According to PBE, a neutral missing Ga atom (v_Ga) (site 1 of 2) in GaAl2As3 (space group P3m1) (36-atom cell) has a mean outward shift of the defect site's first shell of neighbours of -0.224 Å and a largest shift of a host atom of 0.250 Å.